Computed values

Neutral interstitial Y in Y4InS2 [P21/m] (periodic cell with 28 atoms) was studied in HSE06, where its electronic DOS in a window of about ±0.4 eV centered on the Fermi energy equals 0.491 states/eV per atom.

A neutral missing Ni atom (site 1 of 2) in Ni2CuAl3 [P21/m] (periodic cell with 24 atoms) was studied in WC, where its electronic DOS in a window of about ±0.4 eV centered on the Fermi energy equals 0.300 states/eV per atom.

Within BLYP, BaAg6P2 [P4/mmm] is found to have an electronic DOS in a window of about ±0.4 eV centered on the Fermi energy of 0.249 states/eV per atom.

Within r2SCAN, a neutral Y-on-Ca antisite defect (next to 3 Ca, 12 Ni and 1 Y) in Ca3YNi8 [Cm] (periodic cell with 36 atoms) is found to have an electronic DOS in a window of about ±0.4 eV centered on the Fermi energy of 0.809 states/eV per atom.